Simulation summary

Within PBEsol+DMFT, rhombohedral NbTe2 (space group R3m) is found to have a maximum dynamically screened moment of a d shell in the paramagnetic state of 0.309 μB, a largest instantaneous d-shell magnetic moment of 1.761 μB and a quasiparticle mass renormalization of 1.193.